Calculated properties

* gaseous IrBr2⁻, triplet, anion of: iridium dibromide: ωB97M-V//ωB97X-D3(BJ) (remark: the singlet is spin-contaminated, so the true gap is probably about twice this) E(singlet) − E(triplet) 0.40 eV
* (111) surface of TiN with a full oxygen overlayer where the next nitrogen layer would lie and hydrogen on every third oxygen atom, surface O atom (bonded to 3 Ti; accepting an H bond from N; 0.1 Å below the adsorbate-free surface's top heavy atom; one of 3 alike) beside reacted Mo(NMe2)4 (turned into C8H27MoN4 (with H3 from the slab, on O)), coverage 1.08 per nm²: r²SCAN ΔSCF on r²SCAN+rVV10 geometries (remark: its lab check passed, but had no case like this; an idealized termination; other products may be lower) O 1s binding energy (referenced to the Fermi level, calibrated to one measured line) 530.17 eV
* cubic lead(II) sulfide (Fm-3m, #225), coherent twin boundary through the cations on (111), repeated every 31 Å: HSE06 on r²SCAN geometries (remark: not checked against measurements; a shift away from the gap comes only from the repetition) calculated band gap reduction -0.021 eV, valence band maximum relative to that of the perfect crystal -0.048 eV, conduction-band-edge shift with respect to the defect-free crystal, ΔE_CBM -0.027 eV
* peroxide-type STH defect (q = +2) in a-InGaZnO₄ (3 K/ps quench), on atoms within a few Å of an O site at the top of the valence band, originally bonded to Ga at 1.86 Å, Zn at 1.88 Å, In at 2.10 Å, Zn at 2.15 Å: HSE06 (remark: a learned potential made the glass; not checked against measurements, and a related check on crystals missed; one site in one model) (2+/0) charge transition level below the CBM 1.54 eV, (2+/0) charge transition level above the VBM 1.05 eV